With DFT (PBEsol), we obtain for the (100) facet of Ca3Zn intermetallic [Pnma] (11.8 Å film) a density of states within about 0.2 eV of the Fermi level of 1.121 states/eV per atom. With DFT (r2SCAN), we obtain for the (010) facet of Ti3Ru intermetallic [Immm] (6.7 Å film) a density of states within about 0.2 eV of the Fermi level of 1.319 states/eV per atom. With hybrid DFT (HSE06), we obtain for the (100) facet of Ga7Al3 intermetallic [C2/m] (22.2 Å film) (remark: doubtful) a density of states within about 0.2 eV of the Fermi level of 0.307 states/eV per atom. With DFT-LDA, we obtain for the (100) facet of PtNi4Cu4 intermetallic [I4/mmm] (15.2 Å film) a density of states within about 0.2 eV of the Fermi level of 1.250 states/eV per atom, a spin polarisation near the Fermi level of -29.27 % and a largest spin moment on one atom of 0.543 μB. Calculations on TaCo3 intermetallic [I4/mmm] with DFT (r2SCAN) yield a density of states within about 0.2 eV of the Fermi level of 1.008 states/eV per atom. Calculations on a (110) thin film of Ca5ZnIn4 intermetallic (about 8 Å thick, with Tl for the outermost In) with DFT (PBEsol) yield a density of states within about 0.2 eV of the Fermi level of 0.766 states/eV per atom. Calculations on the (110) surface of Pt5PdZn4 [P4/mmm] (7.9 Å film) with hybrid DFT (HSE06) yield a density of states within about 0.2 eV of the Fermi level of 0.257 states/eV per atom. With DFT (r2SCAN), we obtain for the (100) facet of zirconium rhodium germanide (Zr4RhGe) [I422] (6.5 Å film) a density of states within about 0.2 eV of the Fermi level of 1.024 states/eV per atom.